DFT results

We ran AM05 on SnSi$_2$Ge$_3$ (space group I$\bar{4}$m2, no. 119) (remark: without LO-TO splitting) and found that its ω$_{max}$(Γ) is 386 cm-1.
We ran EAM (force field) on Zr3Ag (space group Pm-3m) (-1% biaxial strain in the (001) plane) (remark: without LO-TO splitting) and found that its ω$_{max}$(Γ) is 201 cm-1.